{"formula": "EuAuSb", "sg": "P63/mmc", "xc": "r2SCAN+D3", "longitudinal velocity of sound [km/s]": 3.21, "vT [km/s]": 1.79, "Debye temperature [K]": 198}